DFT (PBEsol) predicts that F diffusion along the Σ5 (001) twist grain boundary in bcc W (remark: the same calculation in r2SCAN missed its lab check) has a segregation energy from its most stable site in bulk W (negative if bound) of -2.93 eV.